DFT results

crystal & symmetry & case & method & remark & result \\
\hline
wurtzite AlN & P63mc & Y on Al's site next to Zr on Al's site, charge -1, spin 1, about Cs symmetry, nucleus: Al with 4 N at 1.86 to 1.94 Å, 3.31 Å from the atom with the most spin & HSE & sensitive to the k-mesh & quadrupole coupling constant C$_{Q}$(²⁷Al) 5.79 MHz; η 0.59; Voronoi spin population of the atom 0.007 electrons; PAW-sphere s spin population of the atom 0.001 electrons; spin-up minus spin-down p occupation in the atom's PAW sphere 0.002 electrons; d-projected spin magnetization within the atom's PAW sphere 0.001 electrons \\
theta-Al$_{2}$O$_{3}$ & - & H–Mg complex (H$_{\mathrm{i}}$–Mg$_{\mathrm{Al}}$), charge +1, spin 1/2, on the Al site with 6 O at a mean 1.93 Å, about C1 symmetry, nucleus: Al with 6 O at 1.87 to 1.98 Å, 1.98 Å from the atom with the most spin & r2SCAN on HSE06 geometries & HSE06, which gave the structure, may spread the hole too far & quadrupole coupling constant C$_{Q}$(²⁷Al) 3.92 MHz; Voronoi spin population of the atom -0.006 electrons \\